At the LDA level, Mo3S3Br (space group #148) shows a DOS near EF (about ±0.4 eV) of 0.580 states/eV per atom.
At the LDA level, GaNa5Ge2 (space group #11) shows a DOS near EF (about ±0.4 eV) of 0.184 states/eV per atom.
According to BEEF-vdW, a Ga substitutional on Al (Ga_Al) in AlMn2Cr (space group #123) (doped with 25% gallium) (remark: doubtful) has a DOS near EF (about ±0.4 eV) of 1.125 states/eV per atom, a near-EF spin polarization of -28.75 %, a net spin magnetisation per cell of 13.78 μ_B and a highest spin magnetic moment among all atomic sites of 3.048 μ_B.
At the SCAN+rVV10 level, tetragonal yttrium disilicide shows a DOS near EF (about ±0.4 eV) of 0.379 states/eV per atom.
According to HSE, a Ge substitutional on Ga (Ge_Ga) in Ga6Ta10C (space group #162) (substitution level 1/12) has a DOS near EF (about ±0.4 eV) of 0.341 states/eV per atom.
According to r²SCAN, Cu5MnGe2 (space group #38) (remark: not the ground state) has a DOS near EF (about ±0.4 eV) of 0.309 states/eV per atom, a near-EF spin polarization of -12.70 %, a highest spin magnetic moment among all atomic sites of 3.838 μ_B and an enthalpy of mixing ΔH_mix from the P63/mmc end members Mn3Ge and Cu3Ge of -2.769 meV per atom.
At the HISS level, neutral Zn on the Sc site (Zn_Sc) (next to 1 Ni, 6 Sc and 7 Zn) in Zn5NiSc6 (space group #65) (supercell size: 36 atoms) shows a DOS near EF (about ±0.4 eV) of 0.450 states/eV per atom.
At the HSEsol level, Ti2Co2Cu (space group P4/mbm) shows a DOS near EF (about ±0.4 eV) of 0.447 states/eV per atom.